{"formula": "gaseous Ir(NMe2)2", "case": "name: bis(dimethylamido)iridium", "xc": "r2SCAN-D4//ωB97X-D3(BJ)", "remark": "not checked against measurements", "vertical ionization energy [eV]": 7.12, "vertical electron affinity [eV]": 0.86, "adiabatic electron affinity [eV]": 0.96, "anion vertical detachment energy [eV]": 0.91}
{"formula": "amorphous Al2O3 with an amorphous HfO2 overlayer", "case": "O atom (bonded to 3 Hf at 2.05 to 2.19 Å; 5.0 Å from the defect's centre; 4.3 Å into the amorphous HfO2 from the interface) at an O vacancy (charge +2; 1.7 Å into the amorphous HfO2 from the interface) in a stack", "xc": "PBEsol ΔSCF on HSE06 geometries", "remark": "atoms' shifts narrowly missed their lab check; one small model of the interface; includes a wider rearrangement of the stack", "core-level O 1s binding-energy shift (relative to the mean line inside the amorphous HfO2 without the defect) [eV]": 0.71, "initial-state part of the O 1s shift (relative to the mean line inside the amorphous HfO2 without the defect) [eV]": 0.68, "final-state (screening) part of the O 1s shift (relative to the mean line inside the amorphous HfO2 without the defect) [eV]": 0.03}
{"formula": "W(110) (clean surface)", "case": "reaction Hf(NMe2)4 → C8H23HfN4* + H* (by C-H scission; Hf(NMe2)4 = tetrakis(dimethylamido)hafnium) at a full inhibitor layer of butanoic acid (bound by nPrCOOH → C4H7O* + O* + ½ H2; 4.0 per nm²), lateral cell area: 1.48 nm²", "xc": "optB88-vdW//r2SCAN+rVV10", "remark": "not checked against measurements; a product has no bond to the surface, and might desorb", "reaction energy (from the separated reactants to the adsorbed products) [eV]": -0.52}
{"formula": "Al(CH3CH(CH2)CH3)2Cl adsorbed on Al-terminated Al3Ti(110)", "xc": "detailed balance with unit sticking on r2SCAN+rVV10//rev-vdW-DF2", "remark": "the same calculation in rev-vdW-DF2 missed its lab check on binding energies; some starts fell apart, so it may be short-lived", "log10 of the desorption rate constant in s⁻¹ (200 °C)": 2.5, "log10 of the desorption rate constant in s⁻¹ (300 °C)": 5.3, "log10 of the desorption rate constant in s⁻¹ (400 °C)": 7.3}
{"formula": "the reaction CH3CO* → CH2CO* + H* on Co(0001)", "xc": "harmonic transition-state theory on rev-vdW-DF2", "remark": "this method missed its lab check on barriers", "log10 of the forward rate constant in s⁻¹ (200 °C)": 6.6, "log10 of the forward rate constant in s⁻¹ (300 °C)": 7.7, "log10 of the forward rate constant in s⁻¹ (400 °C)": 8.4, "log10 of the backward rate constant in s⁻¹ (300 °C, per site at unit coverages)": 8.1}
{"formula": "H-covered Si(100)-p(2×1) with all dimers doubly occupied (one H per dimer Si)", "case": "O atom (in C5H9O2; bonded to C, and to Si of the surface; accepting an H bond from O) of reacted acetylacetone (enol) (turned into C5H9O2 (with H from the slab, on Si)), adsorption density 0.85 nm⁻²", "xc": "r2SCAN on r2SCAN+rVV10 geometries", "remark": "other products may be lower", "Bader charge of O (ground state) [e]": -1.38, "Bader charge of O (with the core hole, counting its charge) [e]": -0.82, "adsorbate's gain of Bader electrons with the core hole (which overstates the charge transfer)": 0.20}
{"formula": "amorphous Al2O3 with 7.2 OH per nm²", "case": "WF6 adsorbed on a full inhibitor layer of acetic acid (bound by AcOH + OH* → C2H3O2* + H2O; 5.4 per nm²), less one molecule per cell,, 1.11 nm² cell, gas at 10 Pa", "xc": "transition-state theory on optB88-vdW//r2SCAN+rVV10", "remark": "not checked against measurements; one patch of a glass that a learned potential made; the reference layer relaxed to a lower form; the slab has a lower form; with estimated vibrations", "log10 of the equilibrium fractional coverage by the intact molecule, ignoring reactions (400 °C)": -7.5}
{"formula": "gas-phase reaction e + CFBrI2 → CFBrI + I⁺ + 2e", "xc": "B2GP-PLYP-D3(BJ)//ωB97X-D3(BJ)", "remark": "this method's mean absolute error is over its lab check's limit", "thermochemical threshold energy at 0 K [eV]": 12.10}
{"formula": "C–H bond scission in C5H6* to give C5H5* and H* on Mo(110)", "xc": "RPBE//rev-vdW-DF2", "activation barrier from the adsorbed reactant [eV]": 0.32, "energy of the transition state relative to the gas-phase reactant [eV]": -0.80}
{"formula": "2H-WS2", "sg": "P63/mmc", "case": "H in an interstitial position (H(i)), 2H polytype, at the measured lattice, charge +1, D3h symmetry, local vibrational mode: the 3rd highest of 3, mostly of atoms other than the defect's H, in a phonon gap", "xc": "DFT-r2SCAN", "share of the mode's kinetic energy (on a W 1.85 Å from the defect's H, the highest in share of 3 such)": 0.23, "share of the mode's kinetic energy (on a W 1.85 Å from the defect's H, the 2nd highest in share of 3 such)": 0.23, "share of the mode's kinetic energy (on a W 1.85 Å from the defect's H, the 3rd highest in share of 3 such)": 0.22}
{"formula": "amorphous Si3N4 with 4.3 NH2 and 4.3 NH per nm²", "case": "tetrakis(dimethylamido)hafnium adsorbed on a full inhibitor layer of butanoic acid (bound by nPrCOOH + NH2* → C4H7O2* + NH3; 4.3 per nm²), 1.16 nm² cell", "xc": "transition-state theory on r2SCAN+rVV10", "remark": "not checked against measurements; one patch of a glass that a learned potential made; the slab has a lower form; with estimated vibrations", "log10 of the rate constant of molecular desorption in s⁻¹ (150 °C)": 11.7}
{"formula": "InGaZnO4 (amorphous, quench rate = 3 K/ps)", "case": "O atom (bonded to 2 In, 1 Ga and 1 Zn; 2.95 Å from the defect) at an O vacancy holding one H (charge +1; as H on metal; the missing O was bonded to 2 In, 1 Ga and 1 Zn; nearest metals In at 2.1 Å, Zn at 2.2 Å, Ga at 2.2 Å, In at 2.8 Å and Ga at 3.3 Å)", "xc": "DFT-r2SCAN", "remark": "not checked against measurements; a learned potential made the glass; includes a lasting rearrangement of the glass; without the cell's charged background, about 0.2 eV higher per unit of positive charge; with the core hole its sign may differ", "initial-state O 1s binding-energy shift (relative to its element's mean in the defect-free film) [eV]": -0.09, "initial-state O 1s binding-energy shift (relative to the same atom without the defect) [eV]": -0.06}
{"formula": "substitutional Hf at a top-layer Al site of the Al-terminated γ-TiAl(110) surface", "case": "indices given with respect to the four-atom unit cell", "xc": "r2SCAN+rVV10 on rescaled rev-vdW-DF2 geometries", "remark": "the same calculation in rev-vdW-DF2 missed its lab check on pure metals; the slab may have a lower magnetic state", "substitution energy (Hf taken from solid Hf, Al returned to solid Al) [eV]": 1.23, "segregation energy (from the like site 5.5 Å deep, negative if this site is favored) [eV]": -0.37}
{"formula": "a-SiO2 with an OH site density of 4.1 sites/nm²", "case": "reaction O-[C4H12NSi]* + Hf(NO3)4 → O-Hf(NO3)3* + [C4H12NSi]NO3 at a full inhibitor layer of bis(dimethylamino)dimethylsilane (bound by SiMe2(NMe2)2 + H* → SiC4H12N* + C2H7N; 2.1 per nm²), less one molecule per cell,, lateral cell area: 1.45 nm²", "xc": "HSE06-D3(BJ)//r2SCAN+rVV10", "remark": "not checked against measurements; one patch of a glass that a learned potential made; the reference layer relaxed to a lower form; the slab has a lower form", "transition-state energy (relative to the separated reactants) [eV]": 1.38, "activation barrier (from the adsorbed state) [eV]": 2.19, "reaction energy (from the separated reactants to the adsorbed products) [eV]": 0.05, "reaction energy (from the separated reactants to the separated products) [eV]": 1.05}
{"formula": "a-SiC:H with 42 at.% H (modeled as Si40C44H60)", "case": "one N2 molecule", "xc": "rev-vdW-DF2 on r2SCAN+rVV10 geometries", "remark": "not checked against measurements; the glass is a bond-switching model", "solution energy at the lowest site (from the free gas, negative if bound, median over 5 cells) [eV]": 0.07}
{"formula": "gaseous RuF3(OH)", "case": "name: trifluoro(hydroxo)ruthenium", "xc": "r2SCAN-D4//ωB97X-D3(BJ)", "remark": "a ground state's spin is unsure", "electronic energy of the singlet relative to the quintet [eV]": 0.62, "electronic energy of the triplet relative to the quintet [eV]": 0.49}
{"formula": "cubic RuAl", "sg": "Pm-3m", "case": "(4 4 -1) face, unreconstructed, vicinal to (110), most stable step-edge termination (PBEsol, mid-range chemical potentials), lowest-coordinated atom 7-fold Al, excess of 0.5 Al atoms per period relative to bulk plus terraces", "xc": "DFT-PBEsol", "remark": "not checked against measurements", "work function [eV]": 4.73}
{"formula": "cubic MgO", "sg": "Fm-3m", "case": "H–B defect pair (H(i)–B(Mg)), charge-state-specific ground-state geometry", "xc": "DD-r2SCAN", "remark": "not checked against measurements", "relaxation volume (charge 0) [Å³]": 4.3, "slope of the formation energy with tensile biaxial strain in the (001) plane (charge 0) [meV/%]": -68, "slope of the formation energy with tensile strain under uniaxial stress along [110] (charge 0, minimum over orientations) [meV/%]": -70, "slope of the formation energy with tensile strain under uniaxial stress along [110] (charge 0, maximum over orientations) [meV/%]": 6}
{"formula": "bare monoclinic HfO2(001)", "case": "ordered monolayer of the phosphonic acid C12H27O3P (R-PO(OH)2 → RPO3H* + H*, R = dodecyl, H* on a surface anion), 2.53 molecules per nm², 2 per cell", "xc": "BEEF-vdW on rev-vdW-DF2 geometries", "remark": "this kind of calculation missed its lab check; such changes were mostly too negative; protons moved, so the layer isn't quite the equation's product; includes a rearrangement of the surface", "change in work function on coating (the step in the vacuum level, with no band bending) [eV]": -1.93}
{"formula": "SiO2 on 4H-SiC(11-20)", "case": "C atom (bonded to 1 H at 1.10 Å and 3 Si at 1.83 to 1.86 Å; 0.8 Å into the 4H-SiC from the interface) in a stack", "xc": "DFT-HSE06", "remark": "one small model of the interface", "intrinsic-atomic-orbital (IAO) charge of C (ground state) [e]": -1.04}
{"formula": "nitrogen-on-oxygen substitutional defect in amorphous indium-gallium-zinc oxide (In:Ga:Zn molar ratio of 3:2:1)", "case": "charge 0, with N bonded to Ga at 1.90 Å, Zn at 1.98 Å, In at 2.12 Å, Zn at 2.16 Å", "xc": "DFT-r2SCAN", "remark": "a learned potential made the glass", "Bader charge of that N [e]": -1.22}
{"formula": "gaseous TaCl2(OEt)", "case": "name: dichloro(ethoxo)tantalum", "xc": "PBE0-D3(BJ)//ωB97X-D3(BJ)", "remark": "not checked against measurements", "vertical ionization energy [eV]": 6.84, "adiabatic ionization energy [eV]": 6.71, "vertical electron affinity [eV]": 0.52, "adiabatic electron affinity [eV]": 0.72, "anion vertical detachment energy [eV]": 0.98}
{"formula": "NH3/anatase-TiO2(101), clean surface", "case": "adsorbed as the whole molecule, 0.86 per square nanometre", "xc": "RPBE-D3//r2SCAN+rVV10", "adsorption energy (negative if bound) [eV]": -1.13}
{"formula": "monoclinic As2Se3", "sg": "C2/m", "case": "Br replacing Se (Br(Se)), 4i lattice site bonded to 3 As, mean bond length 2.62 Å, best-case growth environment, elemental-referenced chemical potentials of -1.08 eV (Br) and -0.2 eV (Se)", "xc": "r2SCAN+rVV10 with HSE06 band edges", "remark": "not checked against measurements", "formation energy with Fermi level at valence band top (charge +1) [eV]": 0.13, "formation energy with Fermi level at valence band top (charge -1) [eV]": 1.76, "formation energy with Fermi level in mid gap [eV]": 0.66}
{"formula": "rutile-structured TiO2 with 1 bismuth substituted for titanium and 1 interstitially incorporated hydrogen per 8 formula units", "case": "energetically most favorable arrangement found, stress-free (P1), referred to the ideal rutile cell with a ≤ b", "xc": "DFT-PBEsol", "remark": "not checked against measurements; undoped rutile TiO2 comes out much too soft; includes local shifts around the defects", "mean polar displacement of Ti along a [Å]": 0.090, "mean polar displacement of Ti along b [Å]": 0.062, "mean polar displacement of Ti along c [Å]": 0.005}
{"formula": "cubic Rh", "sg": "Fm-3m", "case": "[010] step on the (100) surface, vicinal model: unreconstructed (501), single-height steps, terrace width = 9.4 Å", "xc": "DFT-PBEsol", "remark": "such dipoles came out smaller than the few measured ones", "step dipole moment per period (positive if it lowers the work function) [D]": 0.230}
{"formula": "a (001) superlattice of rock-salt MgO and BeO", "case": "7 and 1 cation planes in turn, stress-free, space group P21, pseudocubic axes a ≤ b", "xc": "r2SCAN+rVV10", "remark": "not checked against measurements; functionals give different space groups", "lattice constant a [Å]": 4.191, "lattice constant b [Å]": 4.197, "lattice constant c [Å]": 4.119, "volume per formula unit [Å³]": 18.12, "largest deviation of a cell angle from 90° [degrees]": 0.5}
{"formula": "the reaction NH3* + F* → NH2* + HF* on Si-terminated NbSi2(10-12)", "xc": "r2SCAN+rVV10//rev-vdW-DF2", "remark": "not checked against measurements", "reaction energy (each species adsorbed separately) [eV]": 0.75}
{"formula": "amorphous oxide of In and Ga in the atomic ratio 2:1", "case": "In atom (bonded to 6 O at 2.05 to 2.60 Å), non-defective cell, melt-quench realization 2", "xc": "DFT-r2SCAN", "remark": "such values missed their lab check, which had only other elements; a learned potential made the glass", "quadrupole coupling C_Q of ¹¹⁵In [MHz]": -352, "field-gradient asymmetry η": 0.69}
{"formula": "clean InP(110)", "case": "reaction SiH4(g) → SiH3* + H* (dissociative adsorption; SiH3 goes to the P atom and H to the In atom) at two top atoms that surface each other across a trough (bare In and bare P), 1.47 nm² cell", "xc": "r2SCAN+rVV10", "Si-P distance at the transition state (a bond that the reaction forms) [Å]": 2.35, "H-In distance at the transition state (a bond that the reaction forms) [Å]": 1.83, "Si-H distance at the transition state (a bond that the reaction breaks) [Å]": 2.04}
{"formula": "cubic CoSi2", "sg": "Fm-3m", "case": "silicon atoms randomly occupying cobalt lattice sites, 9% of Co sites, equivalent to 2.9 per 100 total lattice sites", "xc": "DFT-PBEsol", "shortest distance from Co to the nearest Co [Å]": 3.74, "shortest distance from Co to the nearest Si [Å]": 2.21, "shortest distance from Si to the nearest Si [Å]": 2.41}
{"formula": "wurtzite GaN with Ca on 8.33% of the cation sites and Hf on 8.33% of the cation sites", "case": "stress-free, one quasi-random Ga40Ca4Hf4N48 cell, uniform polarization reversal through the layered hexagonal structure", "xc": "DFT (LDA)", "remark": "not checked against measurements", "switching barrier [meV per formula unit]": 326.9, "energy of the reversed state relative to the start, with the dopants left in place [meV per formula unit]": 12.9, "spontaneous polarization (half the charge switched along c) [μC/cm²]": 125.8}